According to r2SCAN-D4/SMD//B3LYP-D4, the aqueous cleavage of the Si-Sb bond of Si(OH)3-SbH2 (a cluster model of antimony-doped silicon) by F⁻ (3 further explicit waters, etchant at 1 mol/L, associative path) (remark: this method missed its lab check) has a free energy of the pre-reaction complex with respect to the isolated reactants at 25 °C of 9.5 kJ mol⁻¹, a Gibbs energy of activation Δ‡G for TS1 measured from the isolated reactants (formation of the Si-F bond, 25 °C) of 34.4 kJ mol⁻¹, a ΔG of the first intermediate (adduct) vs. separated reactants at 25 °C of 13.5 kJ mol⁻¹, a relative free energy of the bond-cleaved second intermediate bearing a new group on its center (25 °C, sum of isolated reactants set to zero) of -23.5 kJ mol⁻¹, a ΔG‡ for H transfer via TS3 measured from the separated reactants at 25 °C of -8.1 kJ mol⁻¹ and a free energy of the product complex with respect to the isolated reactants at 25 °C of -62.6 kJ mol⁻¹. At the r2SCAN meta-GGA level, a Zn atom (with a share of the trapped electrons; neighbours O at 1.91, 1.93 and 2.45 Å; nearest metal Ga at 2.39 Å; 2.9 Å from the defect) at interstitial H (charge -1; as a hydroxyl; nearest metals Ga at 2.5 Å, Zn at 2.6 Å, Ga at 2.7 Å, Zn at 2.7 Å and Zn at 2.9 Å) in amorphous Ga-Zn oxide (Ga:Zn = 2:1) (remark: such values missed their lab check; a learned potential made the glass; metals trap two of the electrons; includes a lasting rearrangement of the glass) shows a zinc-67 quadrupolar coupling C_Q of 44.1 MHz and an EFG tensor asymmetry of 0.29. According to LC-ωPBE-D3(BJ)/SMD//B3LYP-D4, aqueous acid attack by H3O⁺ on cluster-modeled SiO2 (Si(OSiH3)(OH)2-OSiH3) with hydrolytic Si-O bond rupture (2 further explicit waters, etchant at 1 mol/L, associative path) (remark: this method missed its lab check; probably too high, as the hydronium must stay beside the bond) has a free energy of the pre-reaction complex with respect to the isolated reactants at 25 °C of 24.9 kJ mol⁻¹, a ΔG‡(TS1) vs. separated reactants (Si–O formation + H transfer, 25 °C) of 83.1 kJ mol⁻¹, a G(adduct intermediate) − G(separated reactants) at 25 °C of 72.0 kJ mol⁻¹, a G_rel of transition state 2 (H transfer and Si–O bond rupture, 25 °C, zero at the isolated reactants) of 85.8 kJ mol⁻¹ and a free energy of the product complex with respect to the isolated reactants at 25 °C of 45.4 kJ mol⁻¹. At the HSE06 hybrid DFT level, substitutional Fe on an Ga site with added H near the amorphous SiO2/amorphous InGaZnO4 interface (2.6 Å into the amorphous InGaZnO4 from interface 1) (remark: one site in one model) shows a net spin magnetic moment in charge state +2 of 4 μB and a largest atomic Hirshfeld spin population, on Fe, charge state +2 of 3.40 μB. At the r2SCAN meta-GGA level, a free-standing 1.91 nm thick (110) film of ZrSi2 in Cmcm (32 atomic layers, both faces Si-terminated and cut 0.37 Å above the next Si layer, 300 K, current along [001]) (remark: not checked against measurements) shows a ballistic conductance per unit width at E − EF = -0.2 eV of 5.44 G₀/nm, a ballistic conductance per unit width at E − EF = -0.1 eV of 5.91 G₀/nm, a ballistic conductance per unit width at E − EF = +0.1 eV of 5.30 G₀/nm and a ballistic conductance per unit width at E − EF = +0.2 eV of 5.49 G₀/nm. At the rev-vdW-DF2 level, Ru(10-10) with one Ru atom 0.7 Å below the surface replaced by H (H sits at the side of the vacancy, whose formation is included) shows a height h of H above the top atoms of the bare surface of 1.05 Å, a deviation of the hydrogen atom from the regular lattice position of 2.34 Å, a shortest H–Ru distance of 1.81 Å, an AIM atomic charge q_H of -0.26 e and a maximum relaxation distance of any host atom of 0.06 Å. According to ωB97M-V/SMD//B3LYP-D4, the second intermediate in the aqueous oxidation of the Ge-Si bond of Ge(OH)F2-SiH3 (a cluster model of SiGe) by peracetic acid (3 further explicit waters, etchant at 1 mol/L, multistep oxidation; at this point: with the bond broken and nothing in its place) has a partial charge on the central Ge from IAO population analysis of 0.99 e and a q_IAO(leaving Si) of 1.01 e. At the RPBE//r2SCAN+rVV10 level, the reaction N-AlMeCl* + NH2 → N-AlCl(NH2)* + Me (ligand's substitution by a radical; following N-H* + AlMe2Cl → N-AlMeCl* + CH4; the grafted Al is bonded to one N and one NH2 of the surface) on (10-10) surface of AlN with one NH2 group on each outermost aluminum atom and one hydrogen atom on each outermost nitrogen atom (0.93 nm² cell) (remark: not checked against measurements) shows a transition-state energy above the adsorbed reactants of 1.01 eV, an energy of the transition state with respect to the infinitely separated reactants of 1.00 eV and a transition-state energy relative to the adsorbed products of 2.04 eV. At the PBE0-D3(BJ)/SMD//B3LYP-D4 level, the aqueous cleavage of the Ge-O bond of Ge(OGeH3)(OH)2-OGeH3 (a cluster model of GeO2) by OH⁻ (3 further explicit waters, etchant at 1 mol/L, associative path) (remark: this method missed its lab check) shows a Gibbs free energy barrier at 25 °C (largest rise from the reactants or any preceding minimum) of 36.6 kJ mol⁻¹ and a log10(k_Eyring/s⁻¹) per bond at 25 °C with 1 mol/L etchant of 6.4. At the harmonic transition-state theory on RPBE//rev-vdW-DF2 level, the reaction AlH3(N(CH3)3)* → AlH3* + N(CH3)3* on Al-terminated θ-CuAl2(001) precovered with 6.2 I per nm² (1.46 nm² cell) (remark: the surface itself rearranges; any barrier to entering the layer is left out; no saddle, and the path may rise further; may be too fast, as any rise to the separated fragments isn't counted) shows a common logarithm of the reaction probability per surface collision from the gas phase at 300 °C, layer blocking not included of -12.6. According to LAK on r2SCAN geometries, an O atom (bonded to 2 In and 1 Ga; 3.91 Å from the defect) at an O vacancy holding two H (charge +2; as one H on metal and a hydroxyl; the missing O was bonded to 1 In and 2 Ga; nearest metals Ga at 2.0 Å, Ga at 2.1 Å, In at 2.4 Å, In at 3.0 Å and Ga at 3.7 Å) in amorphous ternary oxide containing indium and gallium in a mole ratio of 2 to 1 (remark: such values missed their lab check; a learned potential made the glass) has a ¹⁷O quadrupolar coupling constant C_Q of 5.15 MHz. According to optB88-vdW//rev-vdW-DF2, SiCl2 on Si-terminated Mo3Si(110) with 4.4 Cl atoms per nm² preadsorbed (1.35 nm² cell) (remark: the same calculation in rev-vdW-DF2 missed its lab check on clean surfaces) has an adsorption energy ΔE_ads (exothermic negative) of -2.51 eV and a shift in adsorption energy vs. the clean surface (positive if weaker) of -0.18 eV.